complexation equilibrium [Pt(H2O)4]²⁺ + C3H2O4²⁻ ⇌ [Pt(C3H2O4)(H2O)2] + 2 H2O in water, ligand, in any protonation state: malonate; ωB97M-V/C-PCM//B3LYP-D4 with no outer waters (remark: the same calculation in ωB97M-V/SMD missed its lab check; a structure keeps a stray imaginary mode); log K for binding at 25 °C 38.5
reaction [Cu(H2O)6]²⁺ + C2H3N3 ⇌ [Cu(C2H3N3)(H2O)5]²⁺ + H2O in aqueous solution, ligand, in any protonation state: 1,2,3-triazole; LC-ωPBE-D3(BJ)/SMD//B3LYP-D4 with no outer waters (remark: the same calculation in ωB97M-V/SMD missed its lab check; the method's mean absolute error on like measurements is 8.8 log units); log K for binding at 25 °C 5.0
the aqueous equilibrium [In(H2O)6]³⁺ + C3H6NO2⁻ ⇌ [In(C3H7NO2)(OH)(H2O)4]²⁺ + H2O, ligand, in any protonation state: β-alaninate; PBE0-D3(BJ)/SMD//B3LYP-D4 with no outer waters (remark: the same calculation in ωB97M-V/SMD missed its lab check; the method's mean absolute error on like measurements is 8.8 log units); log K for binding at 25 °C 20.7
[Ru(H2O)6]³⁺(aq) + C2H2N3⁻(aq) ⇌ [Ru(C2H3N3)(OH)(H2O)4]²⁺(aq) + H2O, ligand, in any protonation state: 1,2,3-triazole; PBE0-D3(BJ)/SMD//B3LYP-D4 with 12 explicit outer waters (remark: the same calculation in ωB97M-V/SMD missed its lab check; the method's mean absolute error on like measurements is 2.2 log units); log K for binding at 25 °C 16.2